Crystal & Space group & Functional & Result \\
\hline
Na3BiO4 & P2/c & DFT (r2SCAN) & share of the lattice thermal conductivity that is tunnelling between modes in r2SCAN at 300 K 10 %; mean width of the phonons, as a share of their frequency, in r2SCAN at 300 K 2.9 %; lattice thermal conductivity in its best direction at 300 K by the Boltzmann equation in r2SCAN 3.41 W/(m K); free path beyond which half of the heat is carried at 300 K by the Boltzmann equation in r2SCAN 21.9 nm; mean lattice thermal conductivity with one isotope of each element at 300 K by the Boltzmann equation in r2SCAN 2.91 W/(m K); share of the heat-carrying phonons' scattering that is by four-phonon collisions at 300 K by the Boltzmann equation in r2SCAN 11 % \\
Ba(N$_{3}$)Cl & P2$_{1}$/m, No. 11 & DFT (r2SCAN) & share of the lattice thermal conductivity that is tunnelling between modes in r2SCAN at 300 K 12 %; ratio of the best direction's lattice thermal conductivity to the worst's at 300 K by the Boltzmann equation in r2SCAN 1.65; lattice thermal conductivity in its worst direction at 300 K by the Boltzmann equation in r2SCAN 1.38 W/(m K); mean width of the phonons, as a share of their frequency, in r2SCAN at 300 K 5.7 %; lattice thermal conductivity in its best direction at 300 K by the Boltzmann equation in r2SCAN 2.28 W/(m K); free path beyond which half of the heat is carried at 300 K by the Boltzmann equation in r2SCAN 13.0 nm \\